Simulation summary

According to r²SCAN, Cs2SF4Cl2 (I4/m, no. 87) has a formation enthalpy of -1.89 eV per atom.

According to r²SCAN, Ti3VC2P2 (P3m1, no. 156) has a density of states within about 0.2 eV of the Fermi energy of 0.456 states/eV per atom.

According to GGA-PBEsol, La4Cd3Ga (R-3m, no. 166) (lattice fixed to that of La4Zn3Ga) has a lowest ω_opt(Γ) (< 0 if imaginary) of 52.24 cm-1.

According to HSE, Cs3KRb2Au3Cl3 (Cm, no. 8) (remark: doubtful: it includes the strain energy of another functional's geometry) has a CsRbAuCl–CsKAuCl mixing energy (R3m endmembers as reference) of 0.821 meV atom⁻¹.